First-principles data

Within r²SCAN, Ca2W2N5 [C2/m, monoclinic] is found to have a N_3d(EF) of Ca in states/(eV·Ca atom) of 0.049, a N_5d(EF) of W in states/(eV·W atom) of 0.47 and a N_2p(EF) of N in states/(eV·N atom) of 0.053. Ca3PtBi2 [Pnma, orthorhombic] was studied in r2SCAN+rVV10, where its N_3d(EF) of Ca in states/(eV·Ca atom) equals 0.019, its N_5d(EF) of Pt in states/(eV·Pt atom) equals 0.036, its N_6s(EF) of Bi in states/(eV·Bi atom) equals 0.00 and its N_6p(EF) of Bi in states/(eV·Bi atom) equals 0.042. Mg3Au2Ga4 [C2/m] was studied in r²SCAN, where its N_5d(EF) of Au in states/(eV·Au atom) equals 0.062, its N_4s(EF) of Ga in states/(eV·Ga atom) equals 0.046 and its N_4p(EF) of Ga in states/(eV·Ga atom) equals 0.43. Ba2MnPt4Sn3 [P-4m2, tetragonal] was studied in r²SCAN, where its N_5d(EF) of Ba in states/(eV·Ba atom) equals 0.50, its N_3d(EF) of Mn in states/(eV·Mn atom) equals 0.15, its N_5d(EF) of Pt in states/(eV·Pt atom) equals 0.27, its N_5s(EF) of Sn in states/(eV·Sn atom) equals 0.033 and its N_5p(EF) of Sn in states/(eV·Sn atom) equals 0.64.